Simulation summary

| Formula | System | Functional | Remark | Result |
|---|---|---|---|---|
| a-GaZnO (Ga:Zn = 5:1) | Ga atom (bonded to 4 O; 3.59 Å from the defect) at an O vacancy holding one H (charge -1; as H on metal; the missing O was bonded to 3 Ga and 1 Zn; nearest metals Ga at 1.6 Å, Ga at 1.7 Å, Ga at 2.3 Å, Zn at 2.6 Å and Ga at 3.4 Å) | HSE06 on r2SCAN geometries | such values missed their lab check; a learned potential made the glass; metals trap two of the electrons | ⁷¹Ga QCC (C_Q) 32.0 MHz |
| a-InGaO (In:Ga = 1:2) | Ga atom (bonded to 4 O at 1.82 to 1.98 Å), undefected host, quenched structure no. 7 | r2SCAN meta-GGA | such values missed their lab check; a learned potential made the glass | ⁷¹Ga QCC (C_Q) -14.8 MHz; quadrupolar asymmetry 0.49 |
| amorphous Ga2O3 | Ga atom (bonded to 4 O; 3.35 Å from the defect) at an O vacancy holding one H (charge -1; as H on metal; the missing O was bonded to 3 Ga; nearest metals Ga at 1.6 Å, Ga at 1.9 Å, Ga at 2.1 Å, Ga at 3.2 Å and Ga at 3.4 Å) | HSE06 on r2SCAN geometries | such values missed their lab check; a learned potential made the glass; metals trap two of the electrons | ⁷¹Ga QCC (C_Q) 12.4 MHz |
| a-InGaO (In:Ga = 1:5) | Ga atom (bonded to 4 O; 2.40 Å from the defect) at interstitial H (charge +1; as a hydroxyl; nearest metals Ga at 2.4 Å, Ga at 2.5 Å, In at 2.5 Å, Ga at 2.7 Å and Ga at 3.3 Å) | LAK on r2SCAN geometries | such values missed their lab check; a learned potential made the glass | ⁷¹Ga QCC (C_Q) 17.0 MHz |
| amorphous In-Ga-Zn oxide (In:Ga:Zn = 1:4:1) | Ga atom (bonded to 4 O; 2.64 Å from the defect) at an O vacancy holding two H (charge 0; as two H on metals; the missing O was bonded to 1 In, 1 Ga and 1 Zn; nearest metals Ga at 1.7 Å, Zn at 2.1 Å, In at 2.3 Å, Ga at 3.3 Å and Ga at 3.7 Å) | LAK on r2SCAN geometries | such values missed their lab check; a learned potential made the glass | ⁷¹Ga QCC (C_Q) -13.6 MHz |
| a-GaZnO (Ga:Zn = 2:1) | Ga atom (neighbours O at 1.90, 1.91, 1.94, 1.94 and 1.94 Å; nearest metal Ga at 2.88 Å; 2.41 Å from the defect) at interstitial H (charge +1; as a hydroxyl; nearest metals Zn at 2.3 Å, Ga at 2.4 Å, Ga at 2.9 Å, Zn at 3.0 Å and Ga at 3.1 Å) | HSE06 on r2SCAN geometries | such values missed their lab check; a learned potential made the glass; includes a lasting rearrangement of the glass | ⁷¹Ga QCC (C_Q) -13.2 MHz; quadrupolar asymmetry 0.76 |
| amorphous indium gallium zinc oxide with an atomic ratio of In:Ga:Zn = 2:3:1 | Ga atom (bonded to 4 O; 3.18 Å from the defect) at an O vacancy (charge 0; the missing O was bonded to 2 Ga and 1 Zn; nearest metals Ga at 0.9 Å, Ga at 2.0 Å, Zn at 2.2 Å, Zn at 2.9 Å and Ga at 3.2 Å) | LAK on r2SCAN geometries | such values missed their lab check; a learned potential made the glass; includes a lasting rearrangement of the glass | ⁷¹Ga QCC (C_Q) 15.6 MHz |